1. bare NiSi (010) substrate (Pnma axes, b < a, c), surface Ni atom (bonded to 6 Si, and to Co of the adsorbate; 1.4 Å below the adsorbate-free surface's top heavy atom) beside intact adsorbed CoCp(CO)2, 0.89 nm⁻² coverage: RPBE ΔSCF on r²SCAN+rVV10 geometries (remark: its lab check passed, but had no case like this; the thin slab distorts; the surface is metastable, as it has a lower form; partly dissociated, with a bond stretched by over 18%) Ni 2p3/2 BE shift from the substrate signal -0.31 eV